{"compound": "TiPt2Se4Te2", "space_group": "P-3m1", "system": "+2% uniaxial strain along [11-20], other dimensions held", "method": "DFT (LDA)", "magnetic moment per atom [μB per atom]": 0.02}
{"compound": "Mn2FeSi", "space_group": "F-43m, no. 216", "method": "DFT (LDA)", "remark": "not the ground state; doubtful", "magnetic moment per atom [μB per atom]": 0.51}